Computed values

[evGW@r2SCAN] KYSiSe4 (P21): computed band gap = 4.10 eV
[DFT-HSE06] Tb2BiO2 (I4/mmm): computed band gap = 0.00 eV
[DFT-HSE06] MnPtSe4 (C2/m), 2D sheet, 1 ML (remark: not the ground state): computed band gap = 0.31 eV
[DFT-HSE06] Pd2Ge2SeS (P2_1): computed band gap = 0.17 eV
[DFT-HSE06] BaSrAgCuO4 (Pmmm): computed band gap = 0.00 eV
[HSE12] Ni4CuAl5(101) surface (P4/mmm), d_slab = 8.5 Å: computed band gap = 0.00 eV
[DFT-HSE06] Y5Ir4In(110) surface (P4/mmm), d_slab = 4.7 Å: computed band gap = 0.00 eV
[HISS] Pb4SSe3(001) surface (P2_1/m), d_slab = 12.1 Å: computed band gap = 1.75 eV